First-principles data

formula & symmetry & system & functional & remark & result \\
\hline
the reaction RhCl(PF3)2* + Al* → Rh(PF3)2* + AlCl* on Rh(211) & - & - & rev-vdW-DF2 & this method puts whole depositions too far uphill; a bond is so stretched that an adsorbate may be little more than its pieces & reaction energy (each species adsorbed separately) -0.51 eV \\
amorphous multicomponent oxide with In, Ga and Zn cations in a mole ratio of 3:1:1 & - & In atom (bonded to 5 O; 3.20 Å from the defect) at an O vacancy holding two H (charge +2; as one H on metal and a hydroxyl; the missing O was bonded to 3 In and 1 Ga; nearest metals Ga at 1.7 Å, In at 2.3 Å, In at 2.6 Å, In at 2.9 Å and In at 3.3 Å) & r²SCAN & such values missed their lab check, which had only other elements; a learned potential made the glass & quadrupole coupling C_Q of ¹¹⁵In 240 MHz; field-gradient asymmetry η 0.40 \\
solid MgCl$_{2}$ & R-3m & etch reaction MgCl2(s) + en(g) → MgCl2(en)(g) (en = ethylenediamine) & HSE06-D3(BJ)//r²SCAN+rVV10 & only r2SCAN+rVV10 has a lab check's verdict & overall reaction energy per atom removed 0.51 eV \\
the gas-phase dissociative ionization e⁻ + WO2(NEtMe)2 → WO2(NEtMe)⁺ (rearranged) + NEtMe + 2 e⁻ & - & - & r²SCAN-D4//ωB97X-D3(BJ) & not checked against measurements & thermochemical threshold energy at 0 K 11.57 eV \\
amorphous Al$_{2}$O$_{3}$ surface with an OH density of 7.2 nm⁻² & - & reaction O-H* + Si2H6 → O-SiH3* + SiH4, slab cell with a surface area of 1.11 nm² & HSE06-D3(BJ)//r²SCAN+rVV10 & not checked against measurements; one patch of a glass that a learned potential made; other bonds change too; the slab has a lower form & reaction energy (from the separated reactants to the adsorbed products) -1.67 eV; reaction energy (from the separated reactants to the separated products) -1.32 eV; desorption energy of the gaseous product 0.35 eV \\
In-Zn-O in the amorphous phase (In:Zn at. ratio 5:1) & - & O atom (neighbours In at 2.07 Å (which has 6 O), In at 2.07 Å (5 O), In at 2.11 Å (6 O)), defect-free quenched configuration #1 & LAK ΔSCF on r²SCAN geometries & not checked against measurements; a learned potential made the glass & core-level O 1s binding-energy shift (relative to its element's mean in the defect-free film) -0.36 eV \\
Al$_{0.67}$Sc$_{0.33}$N:Mg,Hf (8.33 and 8.33 cat%, respectively), layered hexagonal structure with the layers fixed flat & - & σ = 0, single SQS configuration, Al$_{24}$Sc$_{16}$Hf$_{4}$Mg$_{4}$N$_{48}$ & r²SCAN & not checked against measurements & lattice constant a 3.493 Å; lattice constant c 4.361 Å \\
an O vacancy with added H near the interface of amorphous HfO2 on amorphous In3GaZn2O8 & - & 0.5 Å into the amorphous In3GaZn2O8 from interface 1 & HSE & one site in one model; a lower structure may be missing; the passivant doesn't stay bonded at the defect; not checked against measurements & binding energy (positive if bound) relative to interstitial H 6.3 Å into the amorphous In3GaZn2O8 (Fermi level at the VBM of amorphous In3GaZn2O8) -0.44 eV; binding energy (positive if bound) relative to interstitial H 6.3 Å into the amorphous In3GaZn2O8 (Fermi level at mid-gap of amorphous In3GaZn2O8) -0.44 eV \\
benzene adsorbed on Co(0001), with a full layer of H in fcc hollows & - & adsorbed as the whole molecule, 1.19 per square nanometre & r²SCAN+rVV10 & - & net Bader charge on the adsorbate 0.02 e; work function change on adsorption -0.17 eV; magnitude of the adsorbate's Hirshfeld spin moment 0.00 μB \\
Cu(111) (clean surface) & - & reaction Ru(tmm)(CO)3 → Ru(CO)3* + tmm* (Ru(tmm)(CO)3 = tricarbonyl(trimethylenemethane)ruthenium) at a full inhibitor layer of benzenethiol (bound by PhSH → C6H5S* + ½ H2; 5.4 per nm²), less one molecule per cell,, 1.48 nm² surface unit cell, gas-phase pressure of 10 Pa & transition-state theory on optB88-vdW//r²SCAN+rVV10 & not checked against measurements; a lower path may exist; from a constrained structure, not a true saddle; includes a rearrangement of the surface; the inhibitors move aside, over an unknown barrier; the top may be a constrained point on the way into the layer; with estimated vibrations & Arrhenius activation energy of the reaction from the adsorbed state (250 °C) 4.38 eV; log10 of the rate constant of the reaction from the adsorbed state in s⁻¹ (250 °C) -29.2; log10 of the reaction probability per collision (250 °C) -42.5 \\
hexagonal GeO$_{2}$ & - & Zr$_\text{Ge}$ & r²SCAN with HSE06 band edges + a polaron self-interaction correction & - & zero phonon line (electron capture at charge +1) 4.38 eV; relaxation energy (electron capture at charge +1) 1.89 eV; mean phonon energy (electron capture at charge +1) 44 meV; lower bound on the Huang Rhys factor (electron capture at charge +1) 42.6; classical barrier to nonradiative capture (electron capture at charge +1) 0.83 eV; emission width at 300 K (electron capture at charge +1) 0.82 eV \\
splitting of the Si–Si bond of the SiGe model cluster Si(GeH$_{3}$)(SiH$_{3}$)(OH)-SiH$_{3}$ with water as both reactant and solvent & - & +3 explicit H2O, pure H2O, direct, no adduct & r²SCAN-D4/SMD//B3LYP-D4 & this method missed its lab check; the change with temperature is unreliable & log10 of the Eyring rate per bond in s⁻¹ (80 °C, in pure water) -4.4; log10 of the Eyring rate per bond in s⁻¹ (160 °C, in pure water) -2.8 \\
Al/Ru-terminated RuAl(110) with one Ru atom 2.1 Å below the surface replaced by As & - & - & rev-vdW-DF2 & - & height of As above the clean surface's top atoms -1.83 Å; displacement of As from the lattice site 0.32 Å; distance from As to the nearest Ru 2.52 Å; distance from As to the nearest Al 2.66 Å; Bader charge of As -0.62 e; largest displacement of a host atom 0.51 Å \\
amorphous InGaZnO4 & - & Zn atom (bonded to 4 O at 1.91 to 1.99 Å), defect-free, quenched sample 1 & LAK on r²SCAN geometries & such values missed their lab check; a learned potential made the glass & quadrupole coupling C_Q of ⁶⁷Zn 22.3 MHz \\
m-HfO$_{2}$ (001) slab in vacuum (P21/c, 12 cation layers) & - & nothing adsorbed on either face & r²SCAN+rVV10 & the same calculation in HSE06 missed its lab check; the k-mesh can miss a band edge & ionisation energy (from the bulk band edge, mean of both faces) 7.74 eV \\
conversion of Ti(N(CH$_{3}$)$_{2}$)(NH) + H to Ti(NH) + HN(CH$_{3}$)$_{2}$ (all species adsorbed) on the N/Ti termination of TiN(100) & - & - & RPBE//rev-vdW-DF2 & this method puts whole depositions too far uphill & reaction energy (each species adsorbed separately) 0.85 eV \\
the reaction CH2C(CH)C(CH2)O* → CH2C(C)C(CH2)O* + H* on Ru(10-11) & - & - & harmonic transition-state theory on RPBE//rev-vdW-DF2 & - & log10 of the forward rate constant in s⁻¹ (200 °C) 8.6; log10 of the forward rate constant in s⁻¹ (300 °C) 9.5; log10 of the forward rate constant in s⁻¹ (400 °C) 10.1; log10 of the backward rate constant in s⁻¹ (300 °C, per site at unit coverages) 5.4 \\
BuSH adsorbed on bare monoclinic WO3(001) & - & adsorbed as the whole molecule, 0.92 per square nanometre & rev-vdW-DF2//r²SCAN+rVV10 & not checked against measurements & adsorption energy (negative if bound) -1.07 eV \\
tetragonal TiPbO$_{3}$ & - & W$_\text{Ti}$ & HSE & - & distance from the W atom to its nearest neighbour, O (charge +2) 1.75 Å; displacement of the W atom from the lattice site (charge +2) 0.18 Å; distance from the W atom to its nearest neighbour, O (charge +1) 1.74 Å; displacement of the W atom from the lattice site (charge +1) 0.13 Å; distance from the W atom to its nearest neighbour, O (charge 0) 1.75 Å; displacement of the W atom from the lattice site (charge 0) 0.15 Å \\
gas-phase reaction SiH3OCH(CH3)2 → SiHOCH(CH3)2 + H2 & - & - & rev-vdW-DF2//PBE0-D3(BJ) & the same calculation in ωB97M-V missed its lab check on main-group barriers & activation enthalpy at 298 K (one step) 229.5 kJ/mol \\
wurtzite Al$_{0.75}$Sc$_{0.25}$N alloyed with Ca and Zr at 2.08% and 2.08% of the cation sites, respectively & - & cell relaxed to zero stress, single Al$_{34}$Sc$_{12}$ZrCaN$_{48}$ SQS, lowest-energy polarization inversion path found with no imposed uniformity, 48 f.u. & HSE06 on r²SCAN+rVV10 geometries & not checked against measurements & switching barrier 70.0 meV per formula unit \\
amorphous multicomponent oxide with In, Ga and Zn cations in a mole ratio of 4:1:1 & - & O vacancy (charge +1; the missing O was bonded to 3 In and 1 Zn; nearest metals In at 2.2 Å, In at 2.3 Å, Zn at 2.6 Å, In at 2.6 Å and Ga at 3.3 Å) & r²SCAN & not checked against measurements; a learned potential made the glass; it may ionize in a larger cell; this form is never the stable one in HSE06 & standard deviation of the whole ESR pattern from In, Ga and H hyperfine splittings 231.3 mT; standard deviation of the whole ESR pattern from In, Ga and H hyperfine splittings (without the nucleus that adds most) 81.3 mT; participation ratio of the spin (as a share of a cell of about 170 atoms) 0.109 \\
two-atom system of uncharged P and Br in free space & - & lowest state found, φ defined by V(r) = (Z_1Z_2e²/4πε_0r)φ(r) & scalar-relativistic r²SCAN & not checked against measurements & screening function (1.1 Å apart) 0.00962; screening function (1.2 Å apart) 0.00677; screening function (1.3 Å apart) 0.00456; screening function (1.4 Å apart) 0.00290; screening function (1.5 Å apart) 0.00168; screening function (1.6 Å apart) 0.000795 \\
NiSi & Pnma & B migration by the interstitial mechanism, in the slowest direction, along [010] & PBEsol + harmonic transition-state theory on rescaled r²SCAN geometries and vibrations & not checked against measurements; a lower path may have been missed; most of the impurity would be trapped at vacancies, so a measured diffusivity would be lower & log10 of the diffusivity in m²/s (100 °C) -28.6; log10 of the diffusivity in m²/s (400 °C) -18.6; log10 of the diffusivity in m²/s (800 °C) -14.0; activation energy of diffusion (Arrhenius slope at 400 °C) 1.65 eV; log10 of the diffusion prefactor D0 in m²/s (400 °C) -6.3 \\
amorphous multicomponent oxide with In, Ga and Zn cations in a mole ratio of 2:1:1 & - & O atom (bonded to 3 In and 1 Zn at 2.05 to 2.23 Å), defect-free quenched configuration #7 & r²SCAN with semicore states & such values missed their lab check; a learned potential made the glass & quadrupole coupling C_Q of ¹⁷O 2.99 MHz \\
amorphous In2O3 & - & O atom (of a hydroxyl; neighbours In at 2.14 Å (which has 6 O), In at 2.17 Å (6 O), In at 2.20 Å (5 O); H at 1.044 Å; 1.04 Å from the defect) at interstitial H (charge +1; as a hydroxyl; nearest metals In at 2.5 Å, In at 2.6 Å, In at 2.7 Å, In at 2.7 Å and In at 2.7 Å), 1 eV broadening, energy scale calibrated to ZnO's measured peak & r²SCAN with half a core hole & not checked against measurements; a learned potential made the glass & peak cross-section of the O K-edge absorption (1st of 3 peaks) 0.65 Mb; peak cross-section of the O K-edge absorption (2nd of 3 peaks) 0.67 Mb; peak cross-section of the O K-edge absorption (3rd of 3 peaks) 1.83 Mb \\
two-atom system of uncharged Fe and Hg in free space & - & lowest-energy state found, classical scattering from the repulsive branch, as a function of c.m. collision energy & scalar-relativistic ωB97M-V & not checked against measurements & momentum-transfer cross section (at 100 eV) 4.65 Å²; momentum-transfer cross section (at 300 eV) 2.88 Å²; momentum-transfer cross section (at 1000 eV) 1.62 Å²; momentum-transfer cross section (at 3000 eV) 0.901 Å² \\
Hf$_{2}$Si (hafnium silicide) & I4/mcm & structure optimized with r2SCAN & LAK + Boltzmann transport with a constant relaxation time & the same calculation in r2SCAN missed its lab check on Hall coefficients for a constant mean free path; a component's sign depends on the scattering that is assumed; so anisotropic that a polycrystal's value can lie far from the mean & ordinary weak-field Hall coefficient at 295 K (negative if electron-like) (field along a) 1.94 ×10⁻¹⁰ m³/C; ordinary weak-field Hall coefficient at 295 K (negative if electron-like) (field along c) 25.9 ×10⁻¹⁰ m³/C; ordinary weak-field Hall coefficient at 295 K (negative if electron-like) (averaged over directions) 9.94 ×10⁻¹⁰ m³/C \\
In-Ga-O in the amorphous phase (In:Ga at. ratio 3:1) & - & O atom (bonded to 3 In and 1 Ga at 1.91 to 2.36 Å), defect-free quenched configuration #2 & LAK on r²SCAN geometries & such values missed their lab check; a learned potential made the glass & quadrupole coupling C_Q of ¹⁷O -2.79 MHz \\
wurtzite GaN & P63mc & Ir on Ga's site, charge +2, no free-carrier scattering, 1e20 defects/cm³ & r²SCAN + T-matrix and Boltzmann transport & this method missed its lab check on dopants that give free carriers; the defect's scattering is probably a little low & mean phonon-defect scattering rate from the force-constant change alone (1 THz) 0.031 ns⁻¹; mean phonon-defect scattering rate from the force-constant change alone (1.5 THz) 0.19 ns⁻¹; mean phonon-defect scattering rate from the force-constant change alone (2 THz) 0.72 ns⁻¹; mean phonon-defect scattering rate from the force-constant change alone (3 THz) 9.8 ns⁻¹; mean phonon-defect scattering rate from the force-constant change alone (4 THz) 69 ns⁻¹; mean phonon-defect scattering rate from the force-constant change alone (6 THz) 47 ns⁻¹ \\
Σ67 (776)[1-10] symmetric tilt grain boundary in bcc Mo & - & - & GGA-PBEsol & the same calculation in r2SCAN missed its lab check & grain boundary energy 2.056 J/m² \\
Ti$_{3}$Rh$_{5}$ intermetallic & Pbam & r2SCAN-relaxed structure, c < a < b & LAK & - & ballistic conductance per area (across the (111) plane) 0.387 ×10¹⁵ S/m² \\